Computed values

r²SCAN+rVV10 gives cubic GaSb (110) on cubic Bi4Si3O12 (110) an interface separation energy of 0.45 J m-2, a shortest interfacial contact distance of 1.84 Å and an interfacial dipole of 0.24 eV.
HSE06+SOC predicts that CdTe/Zn0.125Cd0.875Te on CdTe(110) has a ΔEc (Zn0.125Cd0.875Te relative to CdTe) of -0.002 eV, a ΔEv (CdTe relative to Zn0.125Cd0.875Te) of -0.020 eV, a calculated band gap Eg of CdTe of 1.266 eV and a calculated band gap Eg of Zn0.125Cd0.875Te of 1.245 eV.
r²SCAN+rVV10 gives hexagonal InN (11-20) on B1 MgO (100) an interface separation energy of 0.91 J m-2, a shortest interfacial contact distance of 2.23 Å and an interfacial dipole of 0.63 eV.
r²SCAN+rVV10 gives hexagonal NbAu2 (10-10) on vacancy-ordered double perovskite Cs2ZrCl6 (111) (remark: this method failed a lab check: work of separation) an interface separation energy of 0.72 J m-2.
r²SCAN+rVV10 gives cubic FeNi3 (110) on α-B6O (01-12) a shortest interfacial contact distance of 1.85 Å and an interfacial dipole of -0.41 eV.
r²SCAN+rVV10 with HSE06 band edges predicts that the hexagonal TaSi2 (0001)/hexagonal WS2 (0001) interface (remark: this method failed a lab check: a barrier's change between two metals on one substrate) has an electron Schottky barrier of 0.49 eV and a hole Schottky barrier of 1.01 eV.
r2SCAN meta-GGA gives crystalline HfMg on amorphous ZrO2 (remark: a learned potential made the glass; this method failed its lab check) an effective work function (EWF) of 3.605 eV.
r2SCAN meta-GGA predicts that amorphous B1O0.33N0.78 on Si (remark: a learned potential made the glass; this method failed its lab check) has a gate insulator density ρ_ins of 1.763 g/cm³ and an insulator ε∞ of 2.884.
HSE06+SOC predicts that the interface of Ge with Si0.1875Ge0.75Sn0.0625, pseudomorphic on Ge(001) has a ΔEc (Si0.1875Ge0.75Sn0.0625 relative to Ge) of 0.037 eV, a ΔEv (Ge relative to Si0.1875Ge0.75Sn0.0625) of 0.062 eV, a calculated band gap Eg of Ge of 0.716 eV and a calculated band gap Eg of Si0.1875Ge0.75Sn0.0625 of 0.815 eV.
r2SCAN meta-GGA gives AuGa2 on top of 6H-SiC (0001) an interfacial energy σ of 1.59 J m-2.
r²SCAN+rVV10 gives rhombohedral trifluoride-type AlF3 (10−10) with a Ni (001) overlayer an interfacial distance of 2.30 Å.
r2SCAN meta-GGA predicts that crystalline Pd deposited on a-HfSiO4, interfacial oxygen 7 nm⁻² (remark: a learned potential made the glass) has a vacuum work function of the separated metal slab of 6.277 eV and a rigid work of separation of 1.136 J m-2.
HSE06 hybrid DFT gives Ni-site Y at the interface of NiSi0.5Ge0.5(10-1) with Si0.5Ge0.5(111) (1.88×10¹⁴ cm⁻²) (remark: another sort of site lies lower; a lone dopant may differ; an idealized interface; the same calculation in r2SCAN failed its lab check) an energy at an interstitial site in the interface with respect to the main interfacial site of -0.18 eV, an energy for Ni-site substitution in the second NiSi0.5Ge0.5 atomic layer with respect to the main interfacial site of 0.00 eV and an energy at the Ni site in bulk NiSi0.5Ge0.5 relative to the main interface site of 2.12 eV.
r2SCAN meta-GGA gives WGe2 on top of GaP (001) an interfacial energy σ of 1.39 J m-2.
r²SCAN+rVV10 predicts that a two-layer FeC2N2S2 slab (remark: this method failed a lab check: normal stiffness) has an interlayer normal stiffness of 46.8 GPa/nm.
r²SCAN+rVV10 predicts that Pnma MoGe2(100) on P63/mmc Os(10-10) has an interface separation energy of 4.24 J m-2, a shortest interfacial contact distance of 2.40 Å and a ΔΦ (MoGe2 relative to Os) of -0.30 eV.
r2SCAN meta-GGA gives crystalline Ti3ZrC4 deposited on a-HfO2, interfacial oxygen 4.5 nm⁻² (remark: a learned potential made the glass) a vacuum work function of the separated metal slab of 4.820 eV.
r²SCAN+rVV10 gives C49 ZrSi2 (021) on hexagonal YGa2 (11-20) an interface separation energy of 2.24 J m-2, a shortest interfacial contact distance of 2.35 Å and a ΔΦ (ZrSi2 relative to YGa2) of 0.48 eV.
r²SCAN+rVV10 with HSE06 band edges predicts that HfSe2 monolayer supported on Au (111) (remark: this method failed a lab check: a barrier's change between two contacts, against spectra) has an electron Schottky barrier of 0.256 eV and a hole Schottky barrier of 0.88 eV.
r²SCAN with hybrid band edges gives the interface between a-Zr0.8Nb0.2O2.1 and GaN (remark: a learned potential made the glass) a ΔEv (GaN relative to Zr0.8Nb0.2O2.1) of 0.998 eV.
r²SCAN+rVV10 predicts that cubic NbO (110) on tetragonal ZnSnAs2 (110) has a shortest interfacial contact distance of 2.57 Å and an interfacial dipole of -2.12 eV.
r²SCAN+rVV10 gives I4/mmm WSi2(001) on I41/amd WB(001) an interface separation energy of 4.25 J m-2, a shortest interfacial contact distance of 1.93 Å and a ΔΦ (WSi2 relative to WB) of 0.00 eV.
r²SCAN with HSE06 band edges predicts that W3Ru deposited on a-ZrO2 (remark: a learned potential made the glass; doubtful) has a hole Schottky barrier of 3.781 eV.
r²SCAN+rVV10 gives cubic Co2MnSi (111) on cubic CoSi2 (111) an interface separation energy of 6.42 J m-2, a shortest interfacial contact distance of 2.28 Å and a ΔΦ (Co2MnSi relative to CoSi2) of -1.67 eV.
r2SCAN meta-GGA gives ErS on top of 6H-SiC (0001) an interfacial energy σ of 1.65 J m-2.
r²SCAN+rVV10 gives hexagonal ScB2 (10-11) on orthorhombic Ag3Sn (001) an interface separation energy of 1.89 J m-2, a shortest interfacial contact distance of 2.30 Å and a ΔΦ (ScB2 relative to Ag3Sn) of -0.54 eV.
r²SCAN+rVV10 gives rhombohedral Al2O3 (01-12) on rock-salt NbN (100) (remark: this method missed its lab check) a bulk-crystal DC dielectric constant of the film material in the thickness direction of 9.78 and a bulk-crystal electronic permittivity of the film material in the film's out-of-plane direction of 3.11.
r2SCAN meta-GGA predicts that ReSi on top of Si (111), with segregated Er has an interfacial energy σ of 0.44 J m-2.
r²SCAN+rVV10 predicts that Pnma Ru2Si(010) on Fd-3m MgSc2S4(110) (remark: this method failed a lab check: work of separation) has an interface separation energy of 1.63 J m-2.
r²SCAN+rVV10 predicts that tetragonal FePd (101) on cubic PtSn2 (111) has an interface separation energy of 2.15 J m-2, a shortest interfacial contact distance of 2.64 Å and a ΔΦ (FePd relative to PtSn2) of 0.46 eV.
r²SCAN+rVV10 with HSE06 band edges predicts that the NaCl-type TbAs (100)/rhombohedral KHoS2 (10-14) interface (remark: this method failed a lab check: a barrier's change between two metals on one substrate; 4f levels left out) has an electron Schottky barrier of 0.84 eV and a hole Schottky barrier of 2.34 eV.
r²SCAN+rVV10 predicts that B-ended aluminium diboride-type HfB2 (0001) with a W (110) overlayer has a work of interfacial separation per unit area of 5.88 J m-2, a work of adhesion (capped at twice the metal surface energy) of 5.88 J m-2, a contact angle (CA) of 60 ° and an interfacial distance of 1.87 Å.